First-principles data

- davemaoite (calcium metasilicate) (Pm3̄m), Au incorporated on the Ca sublattice (AuCa), 1 out of 8: LDA (remark: doubtful: the moment doesn't fit the electron count, so bands are partly filled on this k-mesh) total spin moment per cell 0.749 Bohr magnetons, largest local magnetic moment (spin contribution) 0.287 Bohr magnetons